When C14H14N4 (space group P-1) is calculated with r2SCAN+rVV10, the C 2p electron count per atom (filled states) is 2.8, the C 2p-band center vs. VBM (occupied states) is -4.64 eV, the H 1s electron count per atom (filled states) is 0.7, the H 1s-band center vs. VBM (occupied states) is -5.25 eV, the N 2p electron count per atom (filled states) is 3.6 and the N 2p-band center vs. VBM (occupied states) is -2.85 eV.
When Gd2O5Ti (space group P21/c, monoclinic) is calculated with r²SCAN, the stiffness coefficient c11 is 175 GPa, the stiffness coefficient c12 is 126 GPa, the stiffness coefficient c13 is 47.2 GPa, the stiffness coefficient c22 is 251 GPa, the stiffness coefficient c23 is 81.6 GPa and the stiffness coefficient c33 is 160 GPa.
When Cu2GaPt4 (space group P1, triclinic) is calculated with r²SCAN, the formation energy is -0.3 eV atom⁻¹.
We ran r²SCAN on Al2Ba3N4 (space group Pnna, orthorhombic) and found that its band gap Eg neglecting spin-orbit coupling (r2SCAN) is 2.03 eV.
When Al4Sc3 (space group Immm, orthorhombic) is calculated with r²SCAN, the Fermi-level DOS projected onto Sc 3d orbitals (per eV per Sc atom) is 0.81 and the Fermi-level DOS projected onto Al 3p orbitals (per eV per Al atom) is 0.21.
We ran r2SCAN+rVV10 on C16H14N4O6 (space group C2/c, monoclinic) and found that its mean C Bader volume is 8.7 Å3, its mean H Bader volume is 3.8 Å3, its mean O Bader volume is 17.4 Å3 and its mean N Bader volume is 14.7 Å3.
We ran r2SCAN+SOC on Cu2ZnSiS4 (space group Pc) and found that its valence-band spin splitting is 0.00 meV, its coefficient α of the SOC-induced valence-band spin splitting is 0.05 eV Å and its spin splitting of the conduction band is 0.00 meV.
When Hf4NbScSi4 (space group P4/m, tetragonal) is calculated with r²SCAN, the mean Sc Bader volume is 11.6 Å3, the mean Hf Bader volume is 15.8 Å3, the mean Nb Bader volume is 18.2 Å3 and the mean Si Bader volume is 21.1 Å3.
We ran r²SCAN on GdO8RbS2 (space group P2/c, monoclinic) and found that its site-averaged Gd spin moment (incl. induced contributions) is 7 Bohr magnetons.
When Br6Cs2LiRh (space group P-3m1, trigonal) is calculated with r2SCAN+rVV10, the computed Eg (direct) is 1.77 eV.
When arsenopyrite-type RuSSb is calculated with r²SCAN, the me* is 1.80 m0.
We ran r2SCAN+U+rVV10 on Cl6KSrV (space group P-31c, trigonal) and found that its hole effective density of states (Nv) at 300 K is 8.8e+20 per cm³, its VB1–VB2 splitting in the spin channel of the VBM is 0.00 eV and its separation of the valence-band edges of the two spin channels is 0.91 eV.
When C3H4ON2S (space group P-1, triclinic) is calculated with r2SCAN+rVV10, the n-type DOS effective mass is 3.1 m0, the effective DOS Nc (T = 300 K) is 1.4e+20 per cm³, the E_CB2 − E_CB1 is 0.31 eV, the effective mass of a hole (m*h) is 3.4 m0, the mdh* is 4.3 m0 and the hole effective density of states (Nv) at 300 K is 2.3e+20 per cm³.
We ran r²SCAN on AlP14Sn (space group Pnma, orthorhombic) and found that its computed band gap with SOC is 0.00 eV.
When ordered Na0.5Li0.5YCl4 (space group Cmmm, orthorhombic) is calculated with r2SCAN+rVV10, the electric field gradient Vzz at Na is 0.51 ×10²¹ V/m², the quadrupole asymmetry parameter for sodium is 0.95, the absolute value of the nuclear quadrupole coupling constant of sodium is 1.29 MHz, the highest nuclear quadrupole resonance frequency of sodium is 0.736 MHz, the electric field gradient Vzz at Li is 0.09 ×10²¹ V/m² and the quadrupole asymmetry parameter for lithium is 0.17.
When AgAu2GeSr (space group Imm2, orthorhombic) is calculated with r²SCAN, the bandwidth of hyperbolic dispersion is 0.00 eV and the mean ε2 over 800–2500 nm (interband only, no Drude term) is 21.